## zincblende SiGe, Si_i center, an ordered alloy, charge +1, spin 1/2, about C1 symmetry, nucleus: Si with 5 Ge at 2.37 to 2.69 Å, 4.88 Å from the atom with the most spin
HSE results
remark: this charge is never the stable one; sensitive to the k-mesh
spin density integrated over the atom's Voronoi cell: 0.042 electrons
N_s↑ − N_s↓ in the atom's PAW sphere: 0.002 electrons
net p-electron spin within the atom's projector augmented-wave sphere: 0.008 electrons
N_d↑ − N_d↓ in the atom's PAW sphere: 0.004 electrons